{"formula": "Cu2HgSiSeS2Te", "sg": "#8", "xc": "PET-OMAD-S (machine-learned potential)", "incompressibility [GPa]": 65}
{"formula": "Y5BSe4", "sg": "#87", "xc": "MACE-MPA-0 (machine-learned potential)", "incompressibility [GPa]": 73}